PBEsol on HSE06 geometries run on bixbyite In2O3 [Ia-3, cubic], nitrogen substitutional on oxygen, charge 0, spin 1/2, about C1 symmetry, nucleus: In with 5 O at 2.17 to 2.21 Å and 1 N at 2.19 Å, 2.19 Å from the atom with the most spin (remark: the isotropic part lacks core polarization) finished: A_iso(¹¹⁵In) = -168 MHz, axial component of the ¹¹⁵In hyperfine tensor, (A∥ − a_iso)/2 = -1.53 MHz
PBEsol on rescaled r2SCAN geometries run on TiSi [Pnma, orthorhombic], freestanding 0.75 nm (001) film, 12 layers of atoms, each face ending in silicon and titanium, cut 1.13 Å above the Si/Ti layer beneath finished: density of states at the Fermi level = 0.821 states/(eV atom)
PBEsol on HSE06 geometries run on zircon-type HfSiO4, missing hafnium atom, q = +1, S = 1/2, approximately C1 symmetry (remark: the state is in doubt) finished: total spin population on the Hf atoms = -0.01 electrons, total spin population on the O atoms = 1.02 electrons, total spin population on the Si atoms = -0.01 electrons
LAK on r2SCAN geometries run on amorphous phase of In-Ga-Zn-O with 1:3:6 cation stoichiometry, O atom (bonded to 3 Ga; 3.51 Å from the defect) at interstitial H (charge -1; as a hydroxyl; nearest metals Zn at 2.4 Å, Zn at 2.5 Å, Zn at 2.6 Å, Ga at 2.6 Å and Zn at 3.0 Å) (remark: such values missed their lab check; a learned potential made the glass; metals trap two of the electrons, and in HSE06 such forms are almost never as stable as charge +1; includes a lasting rearrangement of the glass) finished: ¹⁷O quadrupole coupling constant (C_Q) = 5.57 MHz
a collision-limit estimate on CCSD(T)//PBE0-D3(BJ) run on gas-phase reaction Fe(CO)4(SMe2) → Fe(CO)4 + Me2S (remark: not checked against measurements; a ground state's spin is unsure; a large T1 diagnostic) finished: upper bound on log10(k∞/s⁻¹) at 200 °C = 2.8, upper bound on log10(k∞/s⁻¹) at 300 °C = 5.8, upper bound on log10(k∞/s⁻¹) at 400 °C = 7.9
RPBE run on asymmetric 51.7° grain boundary (6 -8 5)/(2 0 -1) (Σ25) in fcc Rh (remark: not checked against measurements) finished: grain-boundary energy γGB = 1.37 J m-2
HSE06 run on alpha-quartz SiO2 [P3_221, trigonal], defect pair of an arsenic substitutional on silicon and the hydrogen interstitial, N↑ − N↓ equivalent to 1 μB at q = -1 and 0 μB at q = -2, higher-lying local minimum at q = -1 (remark: one charge is never the lowest (negative U); the pair isn't bound at some charges; such energies were too low in their lab check) finished: vertical photoionisation energy for electron release from charge state -2 = 3.35 eV, vertical emission energy for radiative hole capture at charge state -2 = 4.48 eV
r2SCAN run on melt-quenched amorphous InGaZnO4 (quench rate 270 K/ps), Zn atom (bonded to 4 O at 1.90 to 2.00 Å), non-defective cell, melt-quench realization 1 (remark: such values missed their lab check; a learned potential made the glass) finished: C_Q(⁶⁷Zn) = -21.4 MHz, electric-field-gradient (EFG) asymmetry η = 0.51
r2SCAN+rVV10 run on Ge(100)-(2×1), with one OH and one H on each dimer, and every OH on the same side of the row, band of the antisymmetric C-H stretch of CH3 bonded to N (the higher in wavenumber of 2 such; 3 modes per cell) at the reacting site after the step O-H* + Hf(NMe2)4 → O-Hf(NMe2)3* + HNMe2, 1.3 nm² cell (remark: the product may have lower forms) finished: harmonic wave number of the lowest-energy mode in the band = 3070 cm^-1, position of the band's highest-lying mode in the harmonic approximation = 3080 cm^-1
HSE06 (relaxed in HSE06) run on N on O's site in amorphous In-Ga oxide (In:Ga = 2:1), at an O site originally bonded to In at 2.08 Å, In at 2.14 Å, In at 2.15 Å, In at 2.40 Å, Fermi level at the conduction band minimum, against ½N2 and ½O2 (remark: a learned potential made the glass; not checked against measurements, and a related check on crystals missed; one site in one model) finished: formation energy of the defect in the +1 charge state = 6.02 eV, formation energy of the defect in the 0 charge state = 4.78 eV, formation energy of the defect in the -1 charge state = 4.11 eV
r2SCAN+rVV10 run on Ru(EtCp)2 adsorbed on bare InP(110), coverage 0.68 per nm², intact (remark: this method missed its lab check) finished: adsorption energy, defined as E(adsorbate/surface) − E(surface) − E(free adsorbate) = -1.02 eV
ωB97M-V//r2SCAN+rVV10 run on OH-terminated amorphous Al2O3 (7.2 OH nm⁻²), reaction O-H* + hexyne → O-(hexyne·H)* (hexyne = 3-hexyne), cell footprint 1.11 nm² (remark: r2SCAN+rVV10 missed its lab check on barriers; a lower path may exist; one patch of a glass that a learned potential made; the slab has a lower form) finished: ΔE‡ relative to the separated reactants = 1.29 eV
rev-vdW-DF2 on r2SCAN+rVV10 geometries run on organosilicate glass (SiCOH) in porous form (methyl:Si = 2:3, cell formula Si27C18O45H54), one H2O molecule, at the limiting aperture of a single model cell, centered 2.62 Å from the closest atom of the undeformed glass, with a nearest contact of 2.50 Å from diffusant H to network H (remark: the same calculation in r2SCAN+rVV10 missed its lab check on average over such films; the glass is a bond-switching model; one of the path's saddles is unconfirmed, so the barrier may be too low) finished: permeation energy barrier ΔE_perm (top of the easiest pathway through the glass, with the free gas as zero) = -0.25 eV, activation energy for diffusion, from the most stable site to the top of the easiest path through the glass = 0.22 eV
r2SCAN+rVV10//rev-vdW-DF2 run on cyclo-C(CH3)CH2CH2CHCHCH adsorbed on Mo(110) (remark: the same calculation in rev-vdW-DF2 missed its lab check on binding energies) finished: free energy of adsorption with harmonic vibrational contributions at 200 °C and 10 Pa = -1.59 eV, free energy of adsorption with harmonic vibrational contributions at 300 °C and 10 Pa = -1.29 eV, free energy of adsorption with harmonic vibrational contributions at 400 °C and 10 Pa = -0.99 eV
B2GP-PLYP-D3(BJ)//ωB97X-D3(BJ) run on polar dissociation of an isolated Ta(NH2)3 molecule to Ta(NH2)2⁺ and NH2⁻ by electron impact (remark: not checked against measurements; a ground state's spin is unsure) finished: thermochemical threshold at 0 K = 10.07 eV
PBE0-D3(BJ)//ωB97X-D3(BJ) run on gaseous Se(NH2)2, name: diamidoselenium (remark: not checked against measurements; the ion is at best metastable) finished: vertical detachment energy of the anion = 1.41 eV
HSE06-D3//r2SCAN+rVV10 run on MoCl5 adsorbate on hydroxylated hexagonal wurtzite ZnO(10-10) with surface densities of 3.0 nm⁻² terminal OH, 3.0 nm⁻² bridging OH and 3.0 nm⁻² H2O, coverage 0.75 per nm², reacted: split into MoOCl4 (with O from the surface, unbound) and Cl (on Zn), 1 Mo-Cl bond opened (remark: not checked against measurements; other products may be lower) finished: reactive adsorption energy E_ads vs. gas-phase adsorbate (more negative = stronger binding) = -3.53 eV
RPBE//rev-vdW-DF2 run on dissociation of adsorbed CH3N(CH2)CHCHN(CH2)CH3 into adsorbed CH3N(CH2)CHCN(CH2)CH3 and an adsorbed H atom on Ni-terminated δ-Ni2Si(100) (axes b < a < c) (remark: not checked against measurements) finished: reaction energy with each species adsorbed separately = 0.97 eV
harmonic transition-state theory on optB88-vdW//rev-vdW-DF2 run on reaction tmm* → CH2C(CH)CH2* + H* on Ru(10-11), tmm: trimethylenemethane (remark: the same calculation in rev-vdW-DF2 missed its lab check on barriers) finished: lg(k_fwd/s⁻¹) at 200 °C = 8.5, lg(k_fwd/s⁻¹) at 300 °C = 9.3, lg(k_fwd/s⁻¹) at 400 °C = 9.9, log10 of the reverse rate constant in s⁻¹ at 300 °C, per site at unit coverages = 7.9
HSE06 on r2SCAN geometries run on a-InGaO (In:Ga = 1:5), Ga atom (neighbours O at 1.80, 1.85 and 1.87 Å; nearest metal Ga at 2.90 Å; 1.66 Å from the defect) at an O vacancy (charge +1; the missing O was bonded to 3 Ga; nearest metals Ga at 1.7 Å, Ga at 1.9 Å, Ga at 2.2 Å, Ga at 3.4 Å and Ga at 3.5 Å) (remark: not checked against measurements; a learned potential made the glass; this method's Ga and In couplings were 30 to 70% too small in two measured radicals; the isotropic part lacks core polarization; this form is never the stable one in HSE06) finished: isotropic ⁶⁹Ga hyperfine interaction A_iso = 944 MHz, principal hyperfine parameter Aii(⁶⁹Ga), smallest by absolute value = 891 MHz, gallium-69 principal hyperfine parameter A of intermediate magnitude = 896 MHz, ⁶⁹Ga hyperfine coupling Azz (largest-magnitude principal value) = 1044 MHz
r2SCAN+rVV10 on rescaled rev-vdW-DF2 geometries run on Sn in place of one Si atom 4.2 Å below the Si-terminated TaSi2(10-12) surface (remark: the same calculation in rev-vdW-DF2 missed its lab check on pure metals) finished: impurity formation energy E_form for Sn in place of Si, relative to the elemental solids α-Sn and Si = 1.73 eV
DD-PBE0 run on N_O defect in a-In-Ga-Zn-O with a cation ratio of In:Ga:Zn = 3:2:1, O site with Ga–O = 1.82 Å, Zn–O = 1.88 Å and In–O = 2.14 Å before defect formation (remark: a learned potential made the glass; not checked against measurements, and a related check on crystals missed; a single hole may be bound too weakly; one site in one model) finished: (+/0) thermodynamic transition level below the conduction band edge = 0.29 eV, (0/−) thermodynamic transition level below the conduction band edge = 0.38 eV, (+/0) thermodynamic transition level above the valence band edge = 2.99 eV, (0/−) thermodynamic transition level above the valence band edge = 2.90 eV
HSE06 run on ScAl7N8 [Cm, monoclinic], silicon substitutional on nitrogen, ordered alloy, Wyckoff position 2a, coordinated by 4 Al at an average distance of 1.94 Å (remark: an unsure finite-size correction; the host's gap may be too narrow; not checked against measurements) finished: (5+/+) thermodynamic transition level above the valence band edge = 1.81 eV, (5+/+) thermodynamic transition level below the conduction band edge = 3.56 eV
r2SCAN run on Al [Fm-3m, cubic], interstitial oxygen atom paired with a substitutional phosphorus atom on the aluminum site, 108-site cell, d_pair = 3.18 Å, 2 host neighbors in common, CN(O–Al) = 4 finished: P off-site displacement = 0.33 Å
PBE0-D3(BJ) run on gas-phase reaction SnCl3(NHiPr) → SnCl3(NH2) + propene (remark: not checked against measurements) finished: heat of reaction at 298 K (ΔH, negative if exothermic) = 82.4 kJ mol⁻¹, entropy of reaction, ΔS_rxn (T = 298 K, P = 1 bar) = 192 J/(mol K)
PBEsol on HSE06 geometries run on monoclinic HfO2 [P21/c], Ni on Hf's site, charge 0, spin 1, about C1 symmetry, nucleus: Ni with 6 O at 1.86 to 2.18 Å, part of the defect and with the most spin (remark: transition-metal guests' couplings missed their lab check; the ground state is unsure; not a gapped ground state in this method; the orbital term is left out, and may be large) finished: dipolar hyperfine parameter T for ⁶¹Ni (A∥ = A_iso + 2T) = -35.2 MHz
HSE06 run on 4H-SiC, nitrogen interstitial, 4H polytype, charge 0, spin 1/2, about Cs symmetry, nucleus: Si with 4 C at 1.79 to 1.88 Å, 1.79 Å from the atom with the most spin, mean of 2 alike (remark: the isotropic part lacks core polarization) finished: smallest-magnitude principal value of the ²⁹Si hyperfine tensor = 34.1 MHz, intermediate-magnitude principal value of the ²⁹Si hyperfine tensor = 34.6 MHz, ²⁹Si principal hyperfine coupling constant of largest magnitude = 37.2 MHz
r2SCAN+rVV10//rev-vdW-DF2 run on N2* dissociation into 2 N* on the Al/Co-terminated CoAl(110) surface (remark: not checked against measurements; the slab's lower magnetic state isn't used) finished: reaction energy with each species adsorbed separately = -0.88 eV
LAK ΔSCF on r2SCAN geometries run on amorphous In-Ga-Zn oxide (In:Ga:Zn = 1:1:4), O atom (neighbours In at 2.15 Å (which has 6 O), In at 2.19 Å (6 O), In at 2.36 Å (6 O), Zn at 2.39 Å (5 O)), defect-free, quenched sample 4 (remark: not checked against measurements; a learned potential made the glass) finished: O 1s core-level binding energy shift relative to the O average in the defect-free film = -0.17 eV
rev-vdW-DF2//r2SCAN+rVV10 run on SiH2(NMe2)2 adsorbed on Si0.5Ge0.5(100)-(2×1), with one H on each dimer atom, molecularly adsorbed at 0.82 per nm² (remark: not checked against measurements; one random arrangement of the alloy) finished: adsorption energy, defined as E(adsorbate/surface) − E(surface) − E(free adsorbate) = -0.48 eV
PBEsol + Boltzmann transport with a constant mean free path run on ScGe [Cmcm], r2SCAN structure, axes c < a < b (remark: not checked against measurements) finished: [ρ(B) − ρ(0)]/ρ(0) (orbital, B ⊥ J, mean of three axes, Bλ = 100 T nm) = 0.54 %, [ρ(B) − ρ(0)]/ρ(0) (orbital, B ⊥ J, mean of three axes, Bλ = 1000 T nm) = 26 %, three-axis-averaged longitudinal orbital magnetoresistance at Bλ = 100 T·nm = 0.30 %, three-axis-averaged longitudinal orbital magnetoresistance at Bλ = 1000 T·nm = 14 %
LAK + Boltzmann transport with a constant mean free path run on ScAg4 [I4/m, tetragonal], structure optimized with r2SCAN (remark: the same calculation in r2SCAN missed its lab check; a component's sign depends on the scattering that is assumed) finished: initial slope dρ_H/dB of the ordinary Hall resistivity for B ∥ a at 295 K (negative if electron-like) = 3.40 ×10⁻¹⁰ m³/C, ordinary weak-field Hall coefficient at 295 K with the field along the c axis (negative for electron-like carriers) = 1.72 ×10⁻¹⁰ m³/C, direction-averaged initial slope dρ_H/dB of the ordinary Hall resistivity at 295 K (negative if electron-like) = 2.84 ×10⁻¹⁰ m³/C